Computed values

Q: What does rVV10 give for monoclinic V₂Se₃ in C2/m?
A: The lowest ω_opt(Γ) (< 0 if imaginary) is 72.76 1/cm.